Simulation summary

According to r2SCAN, orthorhombic LaTlO3 (space group Pnma, no. 62) has a density of 8.55 g/cm³, an energy above competing phases of 42 meV/atom and a cohesive energy of 5.12 eV/atom.